ZrInAl2 (I-4m2, #119), (100) slab, 4.0 Å thick layer
functional: r2SCAN
computed Eg: 0.00 eV

La2Ni3CuAs4 (P-4m2, #115), Au at the Cu position (Au_Cu), 1 out of 4
functional: PBEsol
electronic DOS in a window of about ±0.4 eV centered on the Fermi energy: 0.389 states/eV per atom

Pt6Cu5Al (Cmmm, #65)
functional: MACE-MPA-0 (machine-learned potential)
formation enthalpy: -0.35 eV/atom

Pt8Te (I4/mmm, #139)
functional: PET-OMat-S (machine-learned potential)
remark: without LO-TO splitting
ω_max(Γ): 148 cm⁻¹